When Ag solute at the (11$\bar{2}$1)[1$\bar{1}$00] symmetrical tilt grain boundary in hcp Ru (one solute atom per 0.84 nm²) is calculated with r²SCAN (remark: not checked against measurements; the host has moments that may be an artifact), the surface segregation energy from a substitutional site in bulk Ru, solute left at its as-cleaved site (negative if bound) is -2.46 eV.